First-principles data

compound & symmetry & functional & formation energy [eV per atom] \\
\hline
IrBiTe & P2$_{1}$3 & PET-MAD-S 1.6 (machine-learned potential) & -0.30 \\